Calculations on CuZn3Mg2Sr2Si4 [Cm] with AM05 (remark: doubtful: it includes the strain energy of another functional's geometry) yield an energy of mixing ΔE_mix (reference states: SrMgZn2Si2 and SrMgCu2Si2, both in space group P-3m1) of -1.536 meV atom⁻¹.